compound  system  functional  remark  electromechanical coupling kt² [%]
Yb-doped wurtzite GaN with Yb on 25% of cation sites  fully relaxed, single Ga$_{36}$Yb$_{12}$N$_{48}$ SQS  r2SCAN+rVV10  not checked against measurements  8.3
wurtzite Al0.75Sc0.25N with Ga on 16.7% of the cation sites  (0001) film at +3% biaxial strain, one quasi-random Al28Sc12Ga8N48 cell  DFT (PBEsol)  the same calculation in r2SCAN+rVV10 missed its lab check  29.4
wurtzite Zn0.67Mg0.33O with La on 12.5% of the cation sites and compensating vacancies on 6.25% of the cation sites  stress-free, one quasi-random Zn23Mg16La6O48 cell  r2SCAN+rVV10  not checked against measurements  10.8
AlN (wurtzite)  (0001) film, ε$_{xx}$ = ε$_{yy}$ = -2%  r2SCAN meta-GGA  the same calculation in r2SCAN+rVV10 missed its lab check  3.6
wurtzite Zn$_{0.67}$Mg$_{0.33}$O with 2.08% of the anions replaced by S  fully relaxed, single Zn$_{32}$Mg$_{16}$O$_{47}$S SQS  DFT (PBEsol)  not checked against measurements  11.4
Y-doped wurtzite AlN with Y on 16.7% of cation sites  fully relaxed, single Al$_{40}$Y$_{8}$N$_{48}$ SQS  HSE06 hybrid DFT  the same calculation in r2SCAN+rVV10 missed its lab check  10.4
(Ca, Ge)-codoped w-AlN with Ca on 16.7% and Ge on 16.7% of cation sites  fully relaxed, single Al$_{32}$Ca$_{8}$Ge$_{8}$N$_{48}$ SQS  DFT (PBEsol)  the same calculation in r2SCAN+rVV10 missed its lab check  5.4
Lu-doped wurtzite GaN with Lu on 8.33% of cation sites  (0001)-oriented film at -1% biaxial strain, single Ga$_{44}$Lu$_{4}$N$_{48}$ special quasirandom structure  DFT (PBEsol)  not checked against measurements  1.8